{"formula": "Zr2HfSe3S3", "sg": "P1", "xc": "mBJ", "calculated minimum vertical band gap [eV]": 1.684}